Calculated properties

Crystal; Space group; Method; Result
Ba2CdS3; Pnma, orthorhombic; r2SCAN+rVV10 with the gap of HSE06, with independent particles; "maximum principal long-wavelength index of refraction 2.26; single-oscillator energy E_0 6.6 eV"
Zr6ZnTe2; P-62m, hexagonal; DFT (r2SCAN); "phonon-limited resistivity at 300 K along the most conductive direction (r2SCAN) 57.10 μΩ cm; ρ_max/ρ_min over crystal directions in r2SCAN 1.92; phonon contribution to the resistivity at 77 K (Ziman formula, r2SCAN meta-GGA) 13.70 μΩ cm; phonon-limited temperature coefficient of resistivity α (r2SCAN, 300 K) 0.358 % per K; Drude momentum relaxation time at T = 300 K calculated with r²SCAN 14.4 fs; intraband plasma energy at the r2SCAN level 2.01 eV"
Y3ScO6; R3; r2SCAN+rVV10; formation energy per atom -3.87 eV/atom
TaMo2; Fd-3m; r2SCAN+rVV10; net magnetization 0.00 Bohr magnetons per atom